Compound	Symmetry	Case	Theory	Remark	Isotropic hyperfine coupling constant of ⁶⁷Zn [MHz]	⁶⁷Zn anisotropic hyperfine constant b (A∥ = a + 2b) [MHz]
wurtzite ZnO	-	phosphorus incorporated on the oxygen sublattice (P_O), charge 0, spin 1/2, about C1 symmetry, nucleus: Zn with 3 O at 1.94 to 1.97 Å and 1 P at 2.27 Å, 2.27 Å from the atom with the most spin	PBEsol on HSE06 geometries	the isotropic part lacks core polarization	9.85	5.23
ZnGaInO4	P2/m	complex of nitrogen incorporated on the oxygen sublattice and a zinc antisite on the gallium site (N_O–Zn_Ga), Ga and Zn ordered in rows, charge +1, spin 1/2, on the O site with 2 Ga and 2 Zn at a mean 1.99 Å, about Cs symmetry, nucleus: Zn with 4 O at 1.98 to 2.20 Å and 1 N at 2.20 Å, 2.2 Å from the atom with the most spin, mean of 2 alike	DD-PBE0 on HSE06 geometries	this charge is never the stable one; the isotropic part lacks core polarization	12.0	3.73